DFT results

Compound; Symmetry; Case; Functional; Remark; Isotropic component of the phosphorus-31 hyperfine tensor [MHz]; ³¹P dipolar HFC A_dip (A∥ = A_iso + 2A_dip) [MHz]
zincblende GaP; F4̄3m; phosphorus–gallium divacancy, charge -3, spin 1/2, about Cs symmetry, nucleus: P with 4 Ga at 2.36 to 2.37 Å, 6.03 Å from the atom with the most spin, mean of 2 alike; hybrid DFT (HSE06); the isotropic part lacks core polarization; 62.0; 4.39
cubic InP; F4̄3m; phosphorus–indium divacancy, charge +1, spin 1/2, about Cs symmetry, nucleus: P with 3 In at 2.55 to 2.56 Å, with the most spin; DD-PBE0 on HSE06 geometries; the isotropic part lacks core polarization; 230; 213